Simulation summary

r2SCAN predicts that FeIn₃ (P4₂/mnm, tetragonal) (remark: doubtful: a missing or small moment may come from starting with too little spin, or none) has a second-order elastic constant C33 of 115.8 GPa and a second-order elastic constant C44 of 61.92 GPa.
SCAN+rVV10 gives MgAu₈ (I4/mmm, tetragonal) a density of states within about 0.2 eV of the Fermi energy of 0.324 states/eV per atom.
rVV10 predicts that BiCrCl6 (C2) (spins up-up-down) has a largest on-site spin moment of 2.619 μB and a relative energy (ferromagnetic start = 0) of -1.953 meV per Cr atom.
HSE06 gives K2AlGaSe4 (C2) (C2 order with 33% unlike pairs) a V/N of 31.1 Å^3/atom.
TASK predicts that Li₂HfBr₆ (P3̄1m, trigonal) has a computed band gap of 4.29 eV.
PBEsol gives Ru₂Co₅Ni (I4/mmm, tetragonal) a computed band gap of 0.00 eV.
LDA gives La₂Ir₃CuIn₄ (P4̄m2, tetragonal) (remark: doubtful: it includes the strain energy of another functional's geometry) a formation energy per atom of -0.33 eV per atom.
r2SCAN gives In₄GeO₄ (Cmc2₁, orthorhombic) an electron effective mass of 0.14 m_e.
MACE-MPA-0 (machine-learned potential) gives HfZrNi₈As₄ (Cmmm, orthorhombic) a polycrystalline shear modulus in the Voigt-Reuss-Hill approximation of 59.94 GPa, a Hill Young's modulus EH of 160.4 GPa, a Poisson's ratio (Voigt–Reuss–Hill average) of 0.338, a longitudinal sound speed in the polycrystalline material of 5.187 km s⁻¹, a transverse acoustic velocity vT in polycrystalline form of 2.566 km s⁻¹ and an elastic Debye temperature θD of 359.8 K.
r2SCAN predicts that ZrNi₂Ge (P6₃/mmc, hexagonal) (+1.6% (0001) biaxial strain) has an ε⊥ (normal to the (0001) plane) of -1.133 %.
PBEsol predicts that MgNiGe₂ (Cmcm, orthorhombic) has a V/N of 16.3 Å^3/atom.
r2SCAN gives Cd2PbSiAs4 (I-42m) a length of lattice vector a of 5.948 angstrom, a unit-cell parameter c of 12.17 angstrom, a density of 5.860 g/cm^3 and an average nearest-neighbor distance ⟨dNN⟩ of 2.487 angstrom.